Calculated properties

compound; space group; method; mean on site force constant (Cu) [N/m]; mean on site force constant (V) [N/m]; mean on site force constant (O) [N/m]
ilmenite-type CuVO3; R-3, no. 148; r²SCAN; 86; 429; 204